Simulation summary

Formula	Space group	Theory	Unit cell dimension a [Å]	Unit-cell parameter c [Å]	Mass per unit volume [g/cm³]	Mean nearest-neighbor separation [Å]
trigonal Ga1 In1 P2	#156	DFT (PBE)	4.041	13.36	4.333	2.450